crystal  system  theory  remark  log10 of the equilibrium fractional coverage of the molecular (non-dissociated) precursor state at 250 °C, ignoring its reactions
amorphous HfO2 surface with an OH density of 6.7 nm⁻²  HfCl4 adsorbed on a full inhibitor layer of dichlorodimethylsilane (bound by SiMe2Cl2 + H* → SiC2H6Cl* + HCl; 3.3 per nm²), less one molecule per cell,, 1.19 nm² supercell, gas pressure 10 Pa  transition-state theory on r2SCAN+rVV10  not checked against measurements; one patch of a glass that a learned potential made; with estimated vibrations  -2.3
bare TiN(100) slab  dimethylbis(methylcyclopentadienyl)hafnium adsorbed, 1.78 nm² supercell, gas pressure 10 Pa  transition-state theory on r2SCAN+rVV10  not checked against measurements  -3.2